substitutional Y_Al in the a-Al<sub>2</sub>O<sub>3</sub>-based stack between Mo(110) electrodes, O excess 6.2 nm⁻², in amorphous Al<sub>2</sub>O<sub>3</sub>, 8.5 Å from the outermost electrode layer at interface 2, site with 4 O nearest neighbours, areal density 8.9×10¹³ cm⁻²
functional: DFT-HSE06
remark: one site in one model; the defect moves or rebonds away from this site
charge state at the electrode's Fermi level: 0.00 e
number of Bader electrons that the electrode gains from the defect: 0.08
length of the Y atom's shortest bond, to O: 2.030 Å
Bader charge of the Y atom: 2.24 e

Al replacing Hf in the Mo(110)/m-HfO<sub>2</sub>(010)/Mo(110) MIM stack, interface 1, m-HfO<sub>2</sub> side, 5.5 Å from the electrode's surface plane, site bonded to 7 O, 9.4×10¹³ /cm²
functional: LAK
remark: one site in one model
charge state at the electrode's Fermi level: -1 e
number of Bader electrons that the electrode gains from the defect: -0.19
Bader charge of the Al atom: 2.60 e

oxygen vacancy in TiN(001)/m-HfO<sub>2</sub>(010)/TiN(001) stack (+7.5 O/nm²), interface 2, m-HfO<sub>2</sub> side, 9.7 Å from the electrode's surface plane, site bonded to 4 Hf, 9.4×10¹³ /cm²
functional: DFT-r2SCAN
remark: one site in one model; another charge is nearly as low
charge state at the electrode's Fermi level: 1 e
number of Bader electrons that the electrode gains from the defect: 0.34
shortest distance across the vacancy, Hf-Hf: 3.53 Å